DFT results

According to optB86b-vdW on r2SCAN geometries, vacancy-assisted zirconium migration in trigonal diniobium nitride (space group P-31m, No. 162) (on the Nb sublattice, in a pair with one Nb vacancy) (remark: not checked against measurements; activation energies built on it missed their lab check) has a migration energy in the (001) plane of 3.08 eV, an upper bound on the barrier to 3D long-range migration, Em of 3.60 eV and a highest transition-state energy among the impurity hops, referenced to the ground-state impurity–vacancy complex of 2.72 eV.
At the r2SCAN meta-GGA level, Hf migration by the vacancy mechanism in W (space group Pm-3n) (on W's site, paired with a vacancy of W) (remark: not checked against measurements) shows an Em along [100] of 3.75 eV, an upper bound on the barrier to 3D long-range migration, Em of 4.01 eV, a highest transition-state energy among the impurity hops, referenced to the ground-state impurity–vacancy complex of 0.45 eV and a binding energy of the solute–vacancy pair (positive values mean binding) of 0.57 eV.
At the r2SCAN meta-GGA level, vacancy-assisted indium migration in hexagonal titanium diboride (space group P6/mmm, No. 191) (on the Ti sublattice, in a pair with one Ti vacancy) (remark: not checked against measurements; activation energies built on it missed their lab check) shows a migration energy in the (001) plane of 5.69 eV, an upper bound on the barrier to 3D long-range migration, Em of 8.79 eV and a highest transition-state energy among the impurity hops, referenced to the ground-state impurity–vacancy complex of 1.22 eV.
According to RPBE on r2SCAN geometries, Zr migration by the vacancy mechanism in V2N (space group P-31m) (on V's site, paired with a vacancy of V) (remark: not checked against measurements; activation energies built on it missed their lab check) has an Em along [001] of 2.53 eV, an upper bound on the barrier to 3D long-range migration, Em of 2.55 eV and a highest transition-state energy among the impurity hops, referenced to the ground-state impurity–vacancy complex of 1.80 eV.